Relaxed structures from a DFT study of As on Si's site at the perfect 60° dislocation in Si (Fd-3m)

They can include metastable forms and reference structures, such as a clean host or a free molecule. Learned potentials proposed many of the starting structures, and made any amorphous part.

The defect in the dipole's cell (AsSi575, charge -1), relaxed in r2SCAN:
576
Lattice="18.2425 -18.9558 -1.0481 21.6862 18.9558 0.6063 0 0 15.3992" pbc="T T T"
Si 23.824 -0.404 -0.181
Si 25.966 0.437 -0.194
Si 17.624 -2.765 -0.062
Si 19.841 -16.199 0.007
Si 22.117 -15.391 0.02
Si 20.053 -6.72 0.049
Si 22.265 -5.923 0.048
Si 15.473 -3.601 0.006
Si 22.108 -3.559 -0.034
Si 24.318 -2.74 -0.016
Si 15.514 -15.44 0.063
Si 15.659 -13.089 0.133
Si 22.287 -13.027 0.07
Si 24.555 -12.264 0.111
Si 17.862 -12.25 0.087
Si 17.9 -9.891 0.105
Si 24.601 -9.872 0.107
Si 20.11 -9.082 0.08
Si 13.497 -6.837 0.144
Si 26.847 -6.651 0.121
Si 15.64 -5.954 0.085
Si 29.104 -3.312 0.137
Si 11.287 -3.179 0.142
Si 13.545 -9.157 0.173
Si 26.854 -9.075 0.167
Si 29.096 -5.767 0.185
Si 11.343 -9.886 0.34
Si 31.541 -2.649 0.349
Si 10.88 -0.93 0.328
Si 32.253 -0.346 0.445
Si 9.12 -6.139 0.481
Si 38.799 -0.435 0.51
Si 34.526 0.384 0.515
Si 6.902 -6.775 0.603
Si 9.129 -3.852 0.588
Si 34.983 2.716 0.725
Si 4.963 -2.736 0.754
Si 30.863 3.857 0.899
Si 33.043 6.759 0.877
Si 5.416 -0.402 0.967
Si 7.692 0.316 1.035
Si 1.136 0.421 0.971
Si 30.815 6.145 1.001
Si 29.076 0.89 1.141
Si 8.398 2.622 1.132
Si 28.595 9.874 1.14
As 28.645 3.185 1.344
Si 10.838 3.288 1.341
Si 10.842 5.741 1.296
Si 26.433 6.827 1.337
Si 13.085 9.052 1.314
Si 26.394 9.148 1.306
Si 24.283 13.075 1.348
Si 17.675 5.905 1.433
Si 24.293 5.942 1.396
Si 13.092 6.628 1.359
Si 19.886 6.705 1.432
Si 19.83 9.067 1.401
Si 15.337 9.851 1.373
Si 22.039 9.879 1.376
Si 15.383 12.243 1.371
Si 22.079 12.238 1.394
Si 17.651 13.009 1.411
Si 24.43 15.428 1.416
Si 15.621 2.72 1.496
Si 22.31 2.744 1.542
Si 17.831 3.541 1.515
Si 24.458 3.59 1.474
Si 17.82 15.373 1.461
Si 20.095 16.185 1.474
Si 13.97 -0.462 1.673
Si 20.54 -0.416 1.727
Si 16.111 0.383 1.663
Si 22.718 0.403 1.736
Si 27.186 -0.286 1.757
Si 18.778 -15.395 1.944
Si 18.755 -3.569 1.879
Si 25.553 -3.49 1.942
Si 14.37 -2.812 1.925
Si 20.941 -2.762 1.869
Si 16.55 -16.248 1.968
Si 18.95 -13.037 2.001
Si 21.183 -12.229 1.996
Si 21.231 -9.863 2.005
Si 16.804 -9.1 2.035
Si 23.467 -9.073 2.022
Si 16.739 -6.746 2.011
Si 23.428 -6.693 1.985
Si 18.924 -5.929 1.966
Si 25.663 -5.878 2.022
Si 12.355 -3.907 2.046
Si 27.8 -2.605 1.998
Si 14.597 -12.268 2.065
Si 14.62 -9.93 2.094
Si 27.976 -9.924 2.111
Si 30.228 -6.629 2.135
Si 12.432 -6.19 2.122
Si 32.512 -5.894 2.243
Si 10.242 -9.162 2.305
Si 32.639 -3.511 2.282
Si 34.977 -2.775 2.346
Si 31.201 0.706 2.266
Si 10.225 -6.861 2.365
Si 35.519 -0.452 2.436
Si 8.107 -2.946 2.548
Si 37.776 0.375 2.454
Si 5.851 -5.953 2.552
Si 5.916 -3.624 2.647
Si 33.993 3.605 2.664
Si 10.834 -0.898 2.775
Si 31.783 2.928 2.771
Si 34.075 5.937 2.775
Si 2.179 -0.393 2.897
Si 4.46 0.418 2.936
Si 8.554 -0.663 2.956
Si 4.959 2.749 2.993
Si 29.731 6.837 2.985
Si 29.699 9.141 3.037
Si 7.3 3.471 3.059
Si 7.426 5.86 3.092
Si 27.559 6.077 3.241
Si 9.71 6.598 3.197
Si 11.961 9.896 3.22
Si 25.302 9.943 3.227
Si 12.146 2.62 3.322
Si 14.283 5.869 3.306
Si 16.517 6.683 3.345
Si 23.188 6.731 3.321
Si 16.476 9.061 3.309
Si 23.13 9.086 3.295
Si 18.712 9.851 3.325
Si 18.759 12.217 3.334
Si 25.329 12.271 3.259
Si 20.994 13.027 3.33
Si 25.546 2.786 3.416
Si 14.393 3.487 3.384
Si 21.178 3.556 3.449
Si 27.612 3.756 3.436
Si 21.006 5.914 3.364
Si 21.167 15.386 3.388
Si 23.404 16.229 3.37
Si 12.682 0.301 3.5
Si 18.995 2.743 3.462
Si 17.22 -0.427 3.63
Si 19.385 0.397 3.624
Si 23.931 -0.393 3.683
Si 26.101 0.485 3.694
Si 22.112 -3.553 3.814
Si 17.632 -2.769 3.795
Si 24.33 -2.74 3.838
Si 19.842 -16.195 3.858
Si 15.493 -15.439 3.898
Si 22.114 -15.383 3.869
Si 22.286 -13.021 3.919
Si 17.859 -12.251 3.933
Si 20.11 -9.082 3.928
Si 20.054 -6.718 3.896
Si 15.641 -5.959 3.941
Si 22.268 -5.92 3.896
Si 15.484 -3.604 3.851
Si 11.209 -2.999 3.856
Si 15.651 -13.085 3.971
Si 24.554 -12.259 3.957
Si 17.899 -9.892 3.953
Si 24.601 -9.869 3.955
Si 26.853 -9.075 4.015
Si 13.511 -6.874 4.048
Si 26.844 -6.65 3.97
Si 29.091 -5.766 4.03
Si 29.09 -3.315 3.982
Si 13.551 -9.186 4.053
Si 11.344 -9.907 4.197
Si 31.508 -2.651 4.187
Si 32.078 -0.318 4.215
Si 9.129 -6.094 4.319
Si 34.422 0.396 4.321
Si 6.912 -6.748 4.445
Si 9.121 -3.794 4.412
Si 38.81 -0.441 4.365
Si 4.988 -2.738 4.621
Si 34.952 2.719 4.56
Si 33.034 6.739 4.738
Si 1.124 0.428 4.815
Si 30.826 3.784 4.773
Si 5.517 -0.414 4.858
Si 30.818 6.084 4.868
Si 7.862 0.294 4.973
Si 8.43 2.628 4.993
Si 28.598 9.898 4.986
Si 26.426 6.862 5.141
Si 26.392 9.175 5.128
Si 10.852 3.295 5.2
Si 10.847 5.744 5.15
Si 24.297 5.946 5.241
Si 13.095 6.629 5.211
Si 13.086 9.053 5.165
Si 15.338 9.849 5.225
Si 22.04 9.878 5.228
Si 15.384 12.238 5.223
Si 22.081 12.239 5.246
Si 24.289 13.071 5.21
Si 15.611 2.72 5.343
Si 28.748 2.972 5.331
Si 24.453 3.592 5.337
Si 17.672 5.901 5.285
Si 19.885 6.702 5.286
Si 19.83 9.066 5.252
Si 17.651 13.004 5.262
Si 17.822 15.366 5.311
Si 24.446 15.427 5.28
Si 20.093 16.181 5.322
Si 22.306 2.75 5.385
Si 17.827 3.535 5.367
Si 13.838 -0.506 5.496
Si 16.007 0.372 5.498
Si 20.554 -0.416 5.557
Si 22.719 0.408 5.552
Si 18.761 -3.572 5.733
Si 20.945 -2.762 5.719
Si 27.258 -0.325 5.688
Si 16.533 -16.243 5.809
Si 18.769 -15.398 5.791
Si 21.179 -12.234 5.846
Si 23.421 -6.702 5.836
Si 18.932 -5.93 5.817
Si 12.283 -3.739 5.81
Si 25.546 -3.509 5.797
Si 14.372 -2.814 5.763
Si 18.944 -13.041 5.85
Si 14.613 -12.283 5.922
Si 21.226 -9.868 5.855
Si 16.809 -9.098 5.886
Si 23.463 -9.08 5.872
Si 16.748 -6.743 5.861
Si 12.384 -6.065 5.938
Si 25.656 -5.891 5.875
Si 27.794 -2.645 5.86
Si 14.638 -9.956 5.954
Si 27.977 -9.919 5.96
Si 30.228 -6.62 5.983
Si 10.244 -9.145 6.145
Si 32.511 -5.881 6.088
Si 32.638 -3.492 6.122
Si 10.217 -6.841 6.205
Si 34.976 -2.767 6.187
Si 35.476 -0.437 6.245
Si 31.389 0.642 6.23
Si 37.754 0.38 6.283
Si 5.869 -5.949 6.408
Si 8.168 -2.947 6.422
Si 29.11 0.867 6.414
Si 5.96 -3.616 6.512
Si 34.027 3.61 6.533
Si 31.837 2.926 6.634
Si 34.092 5.939 6.63
Si 2.159 -0.389 6.726
Si 4.42 0.43 6.745
Si 4.958 2.755 6.835
Si 29.718 6.852 6.818
Si 8.755 -0.721 6.914
Si 7.299 3.487 6.9
Si 7.425 5.871 6.937
Si 29.703 9.153 6.876
Si 9.71 6.606 7.045
Si 27.583 3.892 7.132
Si 27.513 6.175 7.061
Si 23.137 9.086 7.145
Si 11.961 9.902 7.07
Si 25.32 9.917 7.087
Si 25.348 12.256 7.114
Si 12.149 2.59 7.181
Si 14.391 3.477 7.238
Si 14.28 5.862 7.158
Si 21.016 5.912 7.214
Si 16.514 6.678 7.196
Si 23.199 6.733 7.172
Si 16.474 9.056 7.159
Si 18.709 9.849 7.176
Si 18.756 12.214 7.185
Si 20.99 13.024 7.18
Si 21.159 15.383 7.236
Si 23.389 16.232 7.212
Si 18.999 2.743 7.312
Si 25.572 2.791 7.256
Si 21.184 3.552 7.302
Si 17.22 -0.422 7.446
Si 12.745 0.274 7.426
Si 23.828 -0.404 7.519
Si 19.398 0.396 7.454
Si 25.968 0.44 7.511
Si 17.625 -2.764 7.638
Si 19.838 -16.199 7.707
Si 22.115 -15.392 7.72
Si 20.052 -6.721 7.749
Si 22.264 -5.924 7.748
Si 15.474 -3.6 7.705
Si 22.109 -3.56 7.665
Si 24.318 -2.741 7.685
Si 15.511 -15.441 7.764
Si 15.658 -13.089 7.832
Si 22.286 -13.028 7.769
Si 17.861 -12.25 7.786
Si 24.555 -12.264 7.81
Si 17.9 -9.892 7.804
Si 24.601 -9.872 7.807
Si 20.109 -9.083 7.78
Si 13.499 -6.835 7.843
Si 26.847 -6.651 7.821
Si 15.642 -5.952 7.785
Si 29.102 -3.311 7.84
Si 11.287 -3.179 7.842
Si 13.548 -9.154 7.873
Si 26.854 -9.075 7.866
Si 29.096 -5.765 7.885
Si 11.348 -9.884 8.04
Si 31.539 -2.644 8.049
Si 10.88 -0.93 8.028
Si 32.25 -0.34 8.149
Si 9.12 -6.139 8.181
Si 38.797 -0.434 8.209
Si 34.523 0.385 8.215
Si 6.903 -6.776 8.303
Si 9.129 -3.853 8.287
Si 34.979 2.718 8.425
Si 4.963 -2.736 8.454
Si 30.814 3.839 8.591
Si 33.042 6.764 8.577
Si 5.416 -0.402 8.666
Si 7.692 0.316 8.735
Si 1.135 0.42 8.67
Si 30.825 6.126 8.699
Si 8.398 2.622 8.832
Si 28.596 9.872 8.84
Si 29.061 0.908 8.858
Si 28.659 3.158 9.033
Si 10.838 3.288 9.04
Si 10.842 5.741 8.995
Si 26.441 6.822 9.036
Si 13.085 9.053 9.013
Si 26.396 9.141 9.007
Si 24.284 13.073 9.048
Si 17.676 5.905 9.133
Si 24.3 5.937 9.095
Si 13.092 6.629 9.059
Si 19.888 6.704 9.132
Si 19.831 9.067 9.1
Si 15.337 9.852 9.073
Si 22.04 9.878 9.076
Si 15.383 12.244 9.07
Si 22.08 12.237 9.094
Si 17.651 13.01 9.111
Si 24.43 15.427 9.116
Si 15.623 2.72 9.196
Si 22.317 2.745 9.242
Si 17.833 3.541 9.216
Si 24.466 3.584 9.174
Si 17.819 15.375 9.16
Si 20.095 16.185 9.173
Si 13.971 -0.461 9.373
Si 20.542 -0.416 9.427
Si 16.111 0.383 9.362
Si 22.72 0.403 9.435
Si 27.195 -0.298 9.456
Si 18.776 -15.396 9.645
Si 18.756 -3.569 9.579
Si 25.549 -3.499 9.642
Si 14.371 -2.811 9.625
Si 20.941 -2.762 9.568
Si 16.546 -16.248 9.669
Si 18.948 -13.038 9.7
Si 21.182 -12.231 9.695
Si 21.229 -9.866 9.705
Si 16.804 -9.1 9.735
Si 23.465 -9.076 9.722
Si 16.739 -6.747 9.71
Si 23.425 -6.698 9.684
Si 18.924 -5.929 9.666
Si 25.659 -5.884 9.722
Si 12.355 -3.907 9.746
Si 27.791 -2.613 9.699
Si 14.596 -12.269 9.765
Si 14.62 -9.931 9.793
Si 27.976 -9.924 9.81
Si 30.228 -6.629 9.834
Si 12.433 -6.19 9.821
Si 32.512 -5.893 9.943
Si 10.241 -9.163 10.003
Si 32.638 -3.51 9.98
Si 34.976 -2.773 10.046
Si 31.187 0.7 9.968
Si 10.226 -6.861 10.065
Si 35.517 -0.449 10.135
Si 8.107 -2.947 10.248
Si 37.775 0.375 10.155
Si 5.851 -5.954 10.251
Si 5.916 -3.625 10.347
Si 31.779 2.925 10.45
Si 33.985 3.602 10.367
Si 10.834 -0.898 10.475
Si 34.075 5.934 10.471
Si 2.178 -0.393 10.596
Si 4.46 0.418 10.635
Si 8.554 -0.663 10.656
Si 4.959 2.749 10.692
Si 29.727 6.831 10.672
Si 29.7 9.135 10.734
Si 7.3 3.471 10.758
Si 7.425 5.86 10.792
Si 27.56 6.054 10.941
Si 9.71 6.598 10.896
Si 11.961 9.896 10.92
Si 25.304 9.939 10.927
Si 12.146 2.621 11.021
Si 14.284 5.87 11.005
Si 16.518 6.683 11.045
Si 23.192 6.73 11.018
Si 16.476 9.062 11.008
Si 23.132 9.084 10.994
Si 18.712 9.851 11.024
Si 18.759 12.218 11.033
Si 25.331 12.268 10.959
Si 20.994 13.027 11.029
Si 25.568 2.794 11.115
Si 14.394 3.487 11.084
Si 21.183 3.555 11.148
Si 27.651 3.729 11.059
Si 21.009 5.913 11.064
Si 21.167 15.386 11.088
Si 23.404 16.228 11.069
Si 12.683 0.301 11.2
Si 18.999 2.743 11.163
Si 17.221 -0.427 11.33
Si 19.386 0.397 11.323
Si 23.932 -0.393 11.382
Si 26.1 0.485 11.383
Si 22.112 -3.554 11.514
Si 17.633 -2.769 11.494
Si 24.328 -2.741 11.536
Si 19.842 -16.195 11.558
Si 15.491 -15.44 11.602
Si 22.114 -15.383 11.569
Si 22.286 -13.022 11.618
Si 17.858 -12.252 11.634
Si 20.109 -9.082 11.628
Si 20.054 -6.719 11.595
Si 15.641 -5.959 11.64
Si 22.267 -5.921 11.596
Si 15.485 -3.604 11.55
Si 11.209 -2.999 11.556
Si 15.651 -13.086 11.67
Si 24.554 -12.26 11.657
Si 17.898 -9.892 11.653
Si 24.6 -9.87 11.655
Si 26.853 -9.076 11.715
Si 13.511 -6.875 11.748
Si 26.843 -6.652 11.669
Si 29.091 -5.768 11.73
Si 29.088 -3.318 11.679
Si 13.551 -9.186 11.752
Si 11.344 -9.907 11.895
Si 31.507 -2.653 11.887
Si 32.08 -0.321 11.905
Si 9.129 -6.094 12.018
Si 34.421 0.395 12.023
Si 6.912 -6.748 12.144
Si 9.121 -3.794 12.112
Si 38.81 -0.441 12.065
Si 4.988 -2.738 12.32
Si 34.948 2.719 12.26
Si 33.034 6.738 12.433
Si 1.124 0.428 12.516
Si 30.828 3.783 12.456
Si 5.517 -0.414 12.558
Si 30.818 6.083 12.556
Si 7.862 0.294 12.673
Si 8.43 2.628 12.692
Si 28.599 9.897 12.682
Si 10.847 5.744 12.85
Si 26.43 6.858 12.83
Si 26.394 9.172 12.83
Si 10.852 3.295 12.899
Si 24.3 5.946 12.94
Si 13.095 6.63 12.91
Si 13.085 9.053 12.865
Si 15.338 9.849 12.925
Si 22.04 9.878 12.926
Si 15.384 12.239 12.922
Si 22.081 12.239 12.946
Si 24.289 13.071 12.909
Si 15.611 2.719 13.042
Si 28.745 2.976 13.004
Si 24.459 3.592 13.026
Si 17.672 5.901 12.984
Si 19.885 6.702 12.984
Si 19.83 9.066 12.951
Si 17.651 13.004 12.961
Si 17.822 15.366 13.01
Si 24.446 15.427 12.98
Si 20.093 16.181 13.022
Si 22.311 2.751 13.088
Si 17.828 3.535 13.065
Si 13.838 -0.506 13.196
Si 16.006 0.372 13.197
Si 22.718 0.407 13.249
Si 20.553 -0.416 13.258
Si 18.761 -3.573 13.433
Si 20.945 -2.762 13.418
Si 27.254 -0.326 13.38
Si 16.536 -16.244 13.509
Si 18.771 -15.398 13.492
Si 21.18 -12.233 13.546
Si 23.422 -6.702 13.535
Si 18.932 -5.93 13.517
Si 12.283 -3.739 13.509
Si 25.545 -3.508 13.495
Si 14.372 -2.815 13.462
Si 18.945 -13.04 13.55
Si 14.613 -12.284 13.622
Si 21.227 -9.867 13.555
Si 16.809 -9.098 13.586
Si 23.464 -9.08 13.572
Si 16.748 -6.744 13.561
Si 12.384 -6.065 13.637
Si 25.656 -5.891 13.574
Si 27.794 -2.646 13.557
Si 14.637 -9.956 13.654
Si 27.977 -9.919 13.66
Si 30.228 -6.622 13.683
Si 10.245 -9.145 13.843
Si 32.512 -5.883 13.788
Si 32.639 -3.495 13.82
Si 10.216 -6.841 13.904
Si 34.976 -2.768 13.887
Si 35.478 -0.438 13.944
Si 31.388 0.632 13.925
Si 37.756 0.379 13.985
Si 5.868 -5.949 14.107
Si 8.168 -2.946 14.121
Si 29.108 0.877 14.09
Si 5.96 -3.616 14.211
Si 34.024 3.61 14.237
Si 31.831 2.918 14.318
Si 34.091 5.939 14.326
Si 2.159 -0.389 14.426
Si 4.421 0.43 14.445
Si 4.959 2.755 14.534
Si 29.722 6.855 14.506
Si 8.754 -0.721 14.614
Si 7.3 3.487 14.599
Si 7.425 5.871 14.637
Si 29.703 9.157 14.574
Si 9.71 6.605 14.745
Si 27.559 3.903 14.776
Si 27.516 6.191 14.766
Si 23.136 9.088 14.845
Si 11.961 9.901 14.77
Si 25.319 9.919 14.784
Si 25.347 12.258 14.814
Si 12.148 2.589 14.88
Si 14.39 3.477 14.937
Si 14.28 5.862 14.858
Si 21.014 5.912 14.914
Si 16.513 6.678 14.895
Si 23.197 6.734 14.868
Si 16.474 9.056 14.858
Si 18.709 9.849 14.875
Si 18.756 12.214 14.884
Si 20.989 13.024 14.879
Si 21.159 15.382 14.936
Si 23.389 16.233 14.912
Si 18.998 2.742 15.012
Si 25.561 2.785 14.961
Si 21.183 3.553 15
Si 17.219 -0.423 15.145
Si 12.745 0.274 15.125
Si 19.397 0.396 15.153
